DFT results

[DFT (r2SCAN)] La4Mg7Ge6 (C2/m), (010) surface, top layer La4Mg7Ge6, then La4Mg7Ge6: tensile surface stress τ averaged over in-plane directions = 1.1 N/m
[r2SCAN+rVV10 with HSE06 band edges] 2H-WS2 (P63/mmc), C_S center (remark: further charges may be stable): ZPL (e⁻ capture at q = 0) = 0.92 eV, E_rel (e⁻ capture at q = 0) = 0.07 eV, Eem (radiative e⁻ capture, initial charge 0) = 0.85 eV, emission FWHM at 300 K for electron capture in charge state 0 = 0.15 eV
[r2SCAN with HSE06 band edges] Ca11Al14O32 (C2), N_O center, Wyckoff 4c, x = 0.15, y = 0.55, z = 0.44: emission FWHM at 300 K for hole capture in charge state -1 = 0.71 eV
[hybrid DFT (HSE06)] CaSc2O4 (Cmcm), O vacancy, site 4c at 0 0.45 0.25 (remark: further charges may be stable): (+2/+1) level relative to the valence band maximum = 3.04 eV, (+2/+1) level's depth below the conduction band minimum = 1.45 eV, (+1/0) level relative to the valence band maximum = 4.41 eV, donor ionization energy (+1/0) = 0.07 eV
[DFT (r2SCAN)] YTiGe (P4/nmm), (101) surface, ending in half a plane of Ge over Ti: tensile surface stress τ averaged over in-plane directions = 0.6 N/m
[r2SCAN with HSE06 band edges] Mg2GeSiN4 (Pmn21), Mn on Mg's site: N_unpaired (q = +2) = 3, N_unpaired (q = +1) = 4, N_unpaired (q = 0) = 5
[r2SCAN+rVV10] SiP (R-3m): layer thickness d (between outermost atomic centres) = 4.31 Å, layer strain upon isolation from the bulk = 0.0 %, layer-to-layer distance in the crystal = 7.60 Å, min. interlayer contact length = 3.87 Å
[hybrid DFT (HSE06)] cubic ZnS, Na_Zn–H_i pair: binding energy of the complex for Fermi energy at the valence band edge (> 0 is attractive) = 0.94 eV, binding energy of the complex for Fermi energy at mid-gap (> 0 is attractive) = 0.94 eV, binding energy of the complex for Fermi energy at the conduction band edge (> 0 is attractive) = -0.29 eV, binding energy of the complex for neutral defects (> 0 is attractive) = 3.66 eV
[r2SCAN+rVV10] BiInTeS2 (P21/m), self-trapped electron (remark: no self-trapped carrier was found): trapping energy = 0.00 eV
[DFT (r2SCAN)] Mo2RuB2 (Pnnm), Sc as a dilute alloying solute (remark: it replaces Mo): solution enthalpy at the solid solubility limit = 0.75 eV, ΔV on adding the solute = 2.8 Å³ per solute atom
[r2SCAN+rVV10] BaSrZn3 (Cmcm), (010) surface, ending in Ba over Zn: work function Φ = 2.44 eV
[r2SCAN+rVV10] AgZn2AlTe4 (I-42m), (101) surface, top layer a half-occupied layer of Ag, then Te, from the bulk band edges: IP = 5.31 eV